DFT results

Q: What does DFT-HSE06 give for interstitial Li in Bi3SbTe6 in R-3m (ordered alloy)?
A: The Li–Te nearest-neighbour bond length for charge +1 is 2.90 Å.